Q: What does revTPSS give for CuCoLa₂Si₄ (Amm2)?
A: The DOS within ~0.2 eV of EF is 0.439 states/eV per atom.

Q: What does HSE06 hybrid DFT give for Al₃CuCo₂ (P4/mmm)?
A: The DOS within ~0.2 eV of EF is 0.256 states/eV per atom.

Task: estimate the DFT-LDA result for PdPt₂Ni₂Ru (P4/mmm) ((001)-plane biaxial strain: -1%).
Answer: DOS within ~0.2 eV of EF 1.579 states/eV per atom, near-EF spin polarization -29.29 % and maximum site-projected spin moment 0.439 Bohr magnetons

Q: What does DFT (PBEsol) give for Rh₃Te₂ (R32)?
A: The DOS within ~0.2 eV of EF is 0.646 states/eV per atom.